Calculated properties

Compound  Space group  Case  Method  Calculated electronic band gap [eV]
TaC  -  (110) film, about 9 Å thick, with Zr for the outermost Ta  PBEsol  0.0
Pb4CdSTe4  R3m  (11-20) surface, 4.4 Å film  PBEsol  1.2